cubic ZnIrTaMg (F-43m) by MACE-MPA-0 (machine-learned potential) → lowest optical phonon at the zone centre (negative if imaginary) 84.52 cm⁻¹
InAlNSb (P3m1) by PET-OMAD-S (machine-learned potential) → lowest optical phonon at the zone centre (negative if imaginary) 56.26 cm⁻¹